Calculated properties

Calculations on the reaction Ti(N(CH3)2)4* + H* → Ti(N(CH3)2)3* + HN(CH3)2* on Si-terminated C54-TiSi2(111) precovered with 13.2 H per nm² (A = 1.82 nm²) with r2SCAN+rVV10//rev-vdW-DF2 (remark: the same calculation in rev-vdW-DF2 missed its lab check on clean surfaces' barriers; the layer has a lower arrangement that the search missed; the surface itself rearranges; the layer rearranges into a lower form than its reference; the search may have missed a lower arrangement of the layer; may include a further rebuilding of the surface; the clean surface was searched harder than the layer; the clean surface's cell may differ in width; the clean surface's value is doubtful) yield a transition-state destabilization relative to the clean surface, both energies referenced to the gas (positive = less stable) of 0.96 eV. With DD-PBE0 + transition-state theory with r2SCAN prefactors, we obtain for H interstitial in amorphous In-Ga-Zn-O (In:Ga:Zn = 4:1:1) (model 6 (174 atoms/cell)) (remark: a learned potential made the glass; the activation energy is too high, to judge by measurements) a log10 of the diffusion prefactor in cm²/s (charge +1, 100 to 400 °C) of 0.5. Calculations on Hg on Ti's site in rutile TiO2 (P42/mnm) (net spin 0 μB at charge 0 and 1 μB at charge -1, in a metastable form at charge 0) with HSE06 (remark: one charge is never the lowest (negative U); depends on the cell's size) yield a charge-state transition level (-/0) referenced to the VBM of 0.79 eV and a charge-state transition level (-/0) under the CBM of 2.63 eV. Calculations on Mn on Ga's site next to a vacancy of Ga in wurtzite GaN (P63mc) (charge +2, spin 5/2, about Cs symmetry, nucleus: Mn with 4 N at 1.68 to 1.87 Å, part of the defect and with the most spin) with PBEsol on HSE06 geometries (remark: transition-metal guests' couplings missed their lab check; a state with opposed spins is lower; the ground state is unsure; not a gapped ground state in this method; the orbital term is left out, and may be large) yield a ⁵⁵Mn isotropic hyperfine coupling constant of -34.0 MHz and a ⁵⁵Mn dipolar HFC constant (A∥ − A_iso)/2 of -13.5 MHz. Calculations on an O atom (bonded to 2 In and 1 Ga; 2.66 Å from the defect) at an O vacancy holding two H (charge +2; as one H on metal and a hydroxyl; the missing O was bonded to 2 In and 2 Ga; nearest metals Ga at 1.9 Å, In at 2.2 Å, In at 2.3 Å, Ga at 3.3 Å and Ga at 3.5 Å) in amorphous In-Ga oxide (In:Ga = 2:1) with HSE06 on r2SCAN geometries (remark: such values missed their lab check; a learned potential made the glass) yield a ¹⁷O NMR quadrupolar coupling parameter C_Q of 5.70 MHz. With PBEsol, we obtain for InN (P6₃mc, No. 186) (B4 structure, tensile axis ∥ [101̄0], uniaxial stress state) a tensile stress (true) at 15% extension of 21.7 GPa, a tensile stress (true) at 16.7% extension of 23.1 GPa, a tensile stress (true) at 17.1% extension of 23.0 GPa, a tensile stress (true) at 17.5% extension of 23.1 GPa and a tensile stress (true) at 17.8% extension of 22.7 GPa. Calculations on thermal atomic layer deposition of Rh on Rh(100) using [RhCl(CO)₂]2 and Si₂H₆ (doses: 10 Pa for 2 s then 100 Pa for 10 s, with 5 s purges) with a mean-field microkinetic model on r2SCAN+rVV10//rev-vdW-DF2 (worse than guessing on published processes) (remark: this model missed its lab check; the model has no sink for the precursor's carbon, so any that stays limits growth; some by-products' volatility is assumed; self-limited growth, with solid RhSi favoured) yield a net GPC (Rh, 100 °C) of 1.3 atoms/nm². Calculations on the intermediate in the aqueous oxidation of the Si-Ge bond of Si(OH)2F-GeH3 (a cluster model of SiGe) by peracetic acid (3 further explicit waters, etchant at 1 mol/L, multistep oxidation; at this point: adduct) with B3LYP-D4/C-PCM yield a length of the Si–Ge bond to the leaving group of 2.413 Å.